Computed values

A Zn atom (bonded to 4 O; 3.34 Å from the defect) at an O vacancy holding two H (charge 0; as two H on metals; the missing O was bonded to 2 In and 2 Zn; nearest metals Zn at 1.9 Å, In at 2.4 Å, Zn at 2.6 Å, In at 2.8 Å and Zn at 3.0 Å) in amorphous In-Zn oxide (In:Zn = 1:2) was studied in HSE06 on r²SCAN geometries (remark: such values missed their lab check; a learned potential made the glass), where its ⁶⁷Zn NQCC (C_Q) equals -16.8 MHz.
Within r²SCAN, a Zn atom (bonded to 5 O; 3.92 Å from the defect) at an O vacancy holding two H (charge 0; as two H on metals; the missing O was bonded to 3 Ga; nearest metals Ga at 1.9 Å, Ga at 2.1 Å, Ga at 2.6 Å, Ga at 3.0 Å and Ga at 3.4 Å) in amorphous gallium zinc oxide with an atomic Ga:Zn ratio of 5:1 (remark: such values missed their lab check; a learned potential made the glass) is found to have a ⁶⁷Zn NQCC (C_Q) of -10.9 MHz and an EFG asymmetry parameter η of 0.25.